According to r2SCAN+rVV10, perovskite SrHfO3 with 4 Ba for Sr in 8 formula units (one quasi-random cell, stress-free, space group Pmm2) (remark: not checked against measurements) has an avg. bond distance for Sr of 2.798 Å, a shortest Sr bond length of 2.594 Å, an ECN of Sr of 9.8, a maximum deviation of strontium from its ideal crystallographic position of 0.09 Å, an avg. bond distance for Ba of 2.883 Å and a shortest Ba bond length of 2.708 Å.
According to r2SCAN+rVV10, a (001)-oriented SrTiO$_3$/CaZrO$_3$ perovskite superlattice (1 and 1 cation planes in turn, stress-free, space group Pc) (remark: not checked against measurements) has an avg. bond distance for Sr of 2.644 Å, a shortest Sr bond length of 2.448 Å, an ECN of Sr of 8.1, a maximum deviation of strontium from its ideal crystallographic position of 0.16 Å, an avg. bond distance for Ca of 2.502 Å and a shortest Ca bond length of 2.364 Å.
According to r2SCAN+rVV10, the Ruddlesden-Popper phase Sr$_5$Ti$_4$O$_{13}$ ((001) film at -0.5% biaxial strain, space group Ccce) (remark: not checked against measurements) has an avg. bond distance for Sr of 2.704 Å, a shortest Sr bond length of 2.478 Å, an ECN of Sr of 10.5, a maximum deviation of strontium from its ideal crystallographic position of 0.02 Å, an avg. bond distance for Ti of 1.947 Å and a shortest Ti bond length of 1.937 Å.
At the r2SCAN+rVV10 level, a (001)-oriented SrTiO$_3$/LaAlO$_3$ perovskite superlattice (3 and 1 cation planes in turn, stress-free, space group P4bm) (remark: not checked against measurements) shows an avg. bond distance for Sr of 2.723 Å, a shortest Sr bond length of 2.584 Å, an ECN of Sr of 11.4, a maximum deviation of strontium from its ideal crystallographic position of 0.12 Å, an avg. bond distance for La of 2.646 Å and a shortest La bond length of 2.536 Å.
At the r2SCAN+rVV10 level, defect-pyrochlore-structured SrCeO$_3$ (stress-free, space group Cm) (remark: not checked against measurements; the defect-pyrochlore cell is probably only metastable; the defect-pyrochlore cell is partly reconstructed; the defect-pyrochlore cell's phonons weren't tested) shows an avg. bond distance for Sr of 2.492 Å, an ECN of Sr of 5.6, an avg. bond distance for Ce of 2.271 Å and an ECN of Ce of 5.9.
According to r2SCAN+rVV10, Ruddlesden-Popper Sr4Ti3O10 ((001) film at -0.5% biaxial strain, space group Cmce) (remark: not checked against measurements) has an avg. bond distance for Sr of 2.698 Å, a shortest Sr bond length of 2.478 Å, an ECN of Sr of 10.3, a maximum deviation of strontium from its ideal crystallographic position of 0.02 Å, an avg. bond distance for Ti of 1.947 Å and a shortest Ti bond length of 1.937 Å.
At the r2SCAN+rVV10 level, perovskite SrTiO$_3$ with 1 Zn and 2 Ta both substituting for Ti per 4 formula units (lowest arrangement found, stress-free, space group P1) (remark: not checked against measurements) shows an avg. bond distance for Sr of 2.728 Å, a shortest Sr bond length of 2.509 Å, an ECN of Sr of 10.2, a maximum deviation of strontium from its ideal crystallographic position of 0.12 Å, an avg. bond distance for Ta of 1.978 Å and a shortest Ta bond length of 1.928 Å.
According to r2SCAN+rVV10, Ca-alloyed SrTiO$_3$ perovskite with 4 Ca on the Sr sublattice per 8 formula units (one quasi-random cell, stress-free, space group Pmm2) (remark: not checked against measurements) has an avg. bond distance for Sr of 2.678 Å, a shortest Sr bond length of 2.455 Å, an ECN of Sr of 10.3, a maximum deviation of strontium from its ideal crystallographic position of 0.17 Å, an avg. bond distance for Ca of 2.508 Å and a shortest Ca bond length of 2.375 Å.
According to r2SCAN+rVV10, perovskite SrTiO3 with 1 La for Sr and 1 Al for Ti in 4 formula units (lowest arrangement found, (110) film clamped to the lattice of SrRuO3, space group P1) (remark: not checked against measurements; for one orientation of the dopants; its symmetry isn't settled) has an avg. bond distance for Sr of 2.725 Å, a shortest Sr bond length of 2.605 Å, an ECN of Sr of 11.3, a maximum deviation of strontium from its ideal crystallographic position of 0.08 Å, an avg. bond distance for La of 2.679 Å and a shortest La bond length of 2.571 Å.
According to r2SCAN+rVV10, perovskite SrTiO$_3$ with 1 Ga and 1 Ta both substituting for Ti per 4 formula units (lowest arrangement found, stress-free, space group P4) (remark: not checked against measurements) has an avg. bond distance for Sr of 2.723 Å, a shortest Sr bond length of 2.628 Å, an ECN of Sr of 10.9, a maximum deviation of strontium from its ideal crystallographic position of 0.16 Å, an avg. bond distance for Ta of 1.977 Å and a shortest Ta bond length of 1.956 Å.
According to r2SCAN+rVV10, Ruddlesden-Popper Sr3Hf2O7 (stress-free, space group Cmc21) (remark: not checked against measurements) has an avg. bond distance for Sr of 2.639 Å, a shortest Sr bond length of 2.430 Å, an ECN of Sr of 7, a maximum deviation of strontium from its ideal crystallographic position of 0.18 Å, an avg. bond distance for Hf of 2.075 Å and a shortest Hf bond length of 2.064 Å.
According to r2SCAN+rVV10, Hf-alloyed SrTiO$_3$ perovskite with 6 Hf on the Ti sublattice per 8 formula units (one quasi-random cell, stress-free, space group P21) (remark: not checked against measurements) has an avg. bond distance for Sr of 2.711 Å, a shortest Sr bond length of 2.485 Å, an ECN of Sr of 9.1, a maximum deviation of strontium from its ideal crystallographic position of 0.16 Å, an avg. bond distance for Hf of 2.069 Å and a shortest Hf bond length of 2.053 Å.
According to r2SCAN+rVV10, Ba-alloyed SrTiO$_3$ perovskite with 4 Ba on the Sr sublattice per 8 formula units (one quasi-random cell, (001) film at +2% biaxial strain, space group Ama2) (remark: not checked against measurements; for one orientation of the dopants) has an avg. bond distance for Sr of 2.775 Å, a shortest Sr bond length of 2.646 Å, an ECN of Sr of 11.5, a maximum deviation of strontium from its ideal crystallographic position of 0.17 Å, an avg. bond distance for Ba of 2.832 Å and a shortest Ba bond length of 2.730 Å.
According to r2SCAN+rVV10, perovskite SrTiO$_3$ with 1 Mg and 2 Ta both substituting for Ti per 8 formula units (lowest arrangement found, stress-free, space group P1) (remark: not checked against measurements; its symmetry isn't settled) has an avg. bond distance for Sr of 2.738 Å, a shortest Sr bond length of 2.568 Å, an ECN of Sr of 11.0, a maximum deviation of strontium from its ideal crystallographic position of 0.10 Å, an avg. bond distance for Mg of 2.044 Å and a shortest Mg bond length of 2.031 Å.
According to r2SCAN+rVV10, a (110)-oriented SrTiO$_3$/LaAlO$_3$ perovskite superlattice (2 and 2 cation planes in turn, stress-free, space group P2/m) (remark: not checked against measurements) has an avg. bond distance for Sr of 2.717 Å, a shortest Sr bond length of 2.559 Å, an ECN of Sr of 11.4, a maximum deviation of strontium from its ideal crystallographic position of 0.05 Å, an avg. bond distance for La of 2.662 Å and a shortest La bond length of 2.508 Å.
At the r2SCAN+rVV10 level, perovskite SrTiO$_3$ with 1 substitutional Mg_Ti and 1 V_O in 8 formula units (lowest arrangement found, stress-free, space group P1) (remark: not checked against measurements; its symmetry isn't settled) shows an avg. bond distance for Sr of 2.743 Å, a shortest Sr bond length of 2.625 Å, an ECN of Sr of 11.2, a maximum deviation of strontium from its ideal crystallographic position of 0.09 Å, an avg. bond distance for Ti of 1.940 Å and a shortest Ti bond length of 1.745 Å.